Computed values

1. Heusler-type trimanganese silicide, -2.4% uniaxial strain along [001]: PET-OMat-S (machine-learned potential) strain energy 5.245 meV/atom, longitudinal stress in uniaxial tension (+) or compression (−) -6.329 GPa